Simulation summary

- α-cristobalite SiO2(101) with 4.9 single silanols per nm², band of the symmetric C-H stretch of CH3 bonded to N (4 modes per cell) at the reacting site after the step O-Mo(NMe2)3* → O-MoH(NMe2)2* + MeN=CH2 (earlier: Mo(NMe2)4 binds at O-H and loses NMe2 as HNMe2), 1.6 nm² cell: rev-vdW-DF2 (remark: such values missed their lab check in r2SCAN+rVV10; the product may have lower forms) intensity-weighted mean harmonic frequency 2893 cm⁻¹